DFT results

r²SCAN+rVV10 predicts that Cu2HgSnTe3Se [Cm] has a rms displacement along one axis at 298 K (Cu) of 0.141 Å, a rms displacement along one axis at 298 K (Hg) of 0.157 Å, a rms displacement along one axis at 298 K (Sn) of 0.112 Å, a rms displacement along one axis at 298 K (Te) of 0.116 Å and a rms displacement along one axis at 298 K (Se) of 0.116 Å.
r²SCAN + SOC gives CaFe2Al2C [P4/mmm] a magnetic anisotropy constant of 0.050 MJ/m³ and a magnetic anisotropy energy of 0.014 meV per magnetic atom.
r²SCAN predicts that the 189Os Mössbauer spectrum of K3Sr2OsO6 [C2/m] has a quadrupole coupling (Os) of -0.68 mm/s, a field gradient Vzz (Os) of -0.96 ×10²¹ V/m² and a field gradient's asymmetry (Os) of 0.58.
r²SCAN+U gives Sr4Cr3O10 [Cmce] a nearest neighbours (Cr–O) of 1.88 Å and a nearest neighbours (Sr–O) of 2.51 Å.
r²SCAN + SOC predicts that LuFe4Al8 [I4/mmm] has a magnetic anisotropy constant of -0.27 MJ/m³ and a magnetic anisotropy energy of -0.079 meV per magnetic atom.
r²SCAN + SOC gives Ti3CrIr2 [P4/mmm] a magnetic anisotropy constant of -1.16 MJ/m³ and a magnetic anisotropy energy of -0.63 meV per magnetic atom.
r²SCAN with HSE06 band edges predicts that a Pd-for-Ga substitution in ZB GaAs has a transition level above valence band (-1/-2) of 1.07 eV and a transition level below conduction band (-1/-2) of 0.28 eV.
r²SCAN + SOC predicts that CrFe2Pt [P4/mmm] has an orbital moments (spins along c, Fe) of 0.060 μB and an orbital moments (spins along a, Fe) of 0.064 μB.